{"formula": "B1 tantalum(IV) carbide", "case": "vacancy-assisted diffusion of substitutional N on C sites, path: the lowest for long-range travel", "xc": "GGA-PBEsol", "remark": "not checked against measurements", "activation energy for migration [eV]": 3.77}
{"formula": "Mo3Al", "sg": "Pm-3n", "case": "Ge diffusion by exchange with a vacancy, starting from an Ge_Mo–V_Mo pair, whose minimum-energy arrangement puts Ge on the Al sublattice", "xc": "RPBE on r2SCAN geometries", "remark": "not checked against measurements; an upper bound; activation energies built on it missed their lab check", "3D migration barrier [eV]": 2.94, "energy of the highest solute–vacancy exchange transition state above the lowest-energy solute–vacancy pair [eV]": 1.83}
{"formula": "titanium disilicide (TiSi2)", "sg": "Cmcm", "case": "Co diffusion by exchange with a vacancy, Si-site substitution plus Si vacancy, a < c < b cell convention", "xc": "r²SCAN", "remark": "not checked against measurements; activation energies built on it missed their lab check", "migration energy in the (010) plane [eV]": 1.01, "upper bound on the migration barrier for three-dimensional diffusion [eV]": 2.17, "energy of the highest solute–vacancy exchange transition state above the lowest-energy solute–vacancy pair [eV]": 1.01}
{"formula": "ZrC", "sg": "Fm-3m", "case": "Ta migration by the vacancy mechanism, on Zr's site, paired with a vacancy of Zr", "xc": "RPBE on r2SCAN geometries", "remark": "not checked against measurements; a lower path may be missing; activation energies built on it missed their lab check", "3D migration barrier [eV]": 5.24, "energy of the highest solute–vacancy exchange transition state above the lowest-energy solute–vacancy pair [eV]": 5.05}
{"formula": "Ti2AlN", "sg": "P63/mmc", "case": "Li migration by the vacancy mechanism, on Al's site, paired with a vacancy of Al", "xc": "optB86b-vdW on r2SCAN geometries", "remark": "not checked against measurements; activation energies built on it missed their lab check", "migration energy in the (001) plane [eV]": 0.77, "energy of the highest solute–vacancy exchange transition state above the lowest-energy solute–vacancy pair [eV]": 0.67}
{"formula": "TiTaN2", "sg": "I4_1/amd", "case": "Rh_i diffusion, ordered phase of the alloy", "xc": "RPBE on r2SCAN geometries", "remark": "not checked against measurements", "diffusion barrier along [100] [eV]": 0.84, "3D migration barrier [eV]": 0.98, "solution energy at the highest saddle point, relative to bulk Rh [eV]": 8.19}
{"formula": "rhodium monosilicide (RhSi)", "sg": "Pnma", "case": "vanadium diffusion by exchange with a vacancy, Rh-substitutional, in a pair with V_Rh, axes chosen so that c > a > b", "xc": "r²SCAN", "remark": "not checked against measurements; an upper bound; activation energies built on it missed their lab check", "diffusion barrier along [010] [eV]": 3.04, "in-plane (001) migration barrier, upper bound [eV]": 3.16, "upper bound on the migration barrier for three-dimensional diffusion [eV]": 3.32, "energy of the highest solute–vacancy exchange transition state above the lowest-energy solute–vacancy pair [eV]": 2.21}
{"formula": "diffusion of the pair of substitutional Ta and a vacancy on Al sites along the Σ5 (310)[001] symmetric tilt grain boundary in CsCl-type IrAl", "xc": "r²SCAN", "remark": "not checked against measurements", "diffusion barrier along [001] [eV]": 3.09, "diffusion barrier along [1-30] [eV]": 5.44, "lowest-direction migration energy relative to bulk [eV]": -1.29, "migration barrier in the easiest direction minus the bulk's, plus the segregation energy [eV]": -2.49}
{"formula": "Ti2AlC", "sg": "P6_3/mmc", "case": "Y diffusion by exchange with a vacancy, substitutional on the Al site, paired with V_Al", "xc": "RPBE on r2SCAN geometries", "remark": "not checked against measurements; activation energies built on it missed their lab check", "migration energy in the (001) plane [eV]": 0.81, "energy of the highest solute–vacancy exchange transition state above the lowest-energy solute–vacancy pair [eV]": 0.38}
{"formula": "diffusion of the pair of substitutional Mg and a vacancy on Si sites in bulk C11b MoSi2", "xc": "r²SCAN", "remark": "not checked against measurements", "diffusion barrier [eV]": 0.86}
{"formula": "W2C", "sg": "P-31m", "case": "Ge migration by the vacancy mechanism, on W's site, paired with a vacancy of W", "xc": "r²SCAN", "remark": "not checked against measurements; activation energies built on it missed their lab check", "diffusion barrier along [001] [eV]": 3.31, "upper bound on the migration barrier for three-dimensional diffusion [eV]": 3.77, "energy of the highest solute–vacancy exchange transition state above the lowest-energy solute–vacancy pair [eV]": 2.86}
{"formula": "trimolybdenum silicide (Mo3Si)", "sg": "Pm-3n", "case": "Zr diffusion by exchange with a vacancy, substitutional on the Mo site, paired with V_Mo", "xc": "PBEsol on r2SCAN geometries", "remark": "not checked against measurements; activation energies built on it missed their lab check", "3D migration barrier [eV]": 3.62, "energy of the highest solute–vacancy exchange transition state above the lowest-energy solute–vacancy pair [eV]": 3.50}